Calculated properties

formula; space group; system; theory; result
Y2BiCu3O6; C2/m, #12; -; HSE06; "volumetric mass density 5.871 g/cm3; average nearest-neighbour interatomic distance 1.948 Å; lattice parameter a 6.182 Å; b lattice parameter 10.71 Å; unit-cell parameter c 6.114 Å; lattice parameter β (conventional cell) 109.7 degrees"
MgLaPd2Ge2; P-3m1, #164; (10-10) face, t_film = 15.0 Å; optB86b-vdW; average DOS within approximately ±0.2 eV of the Fermi level 0.583 states/eV per atom
NaCuC2; P4/mmm, #123; (110) face, t_film = 10.5 Å; HSE06; E_vac − E_CBM 3.45 eV
CaV2Ga4; I4/mmm; (101) surface, 4.0 Å film; r2SCAN+SOC; E_vac − E_F 4.63 eV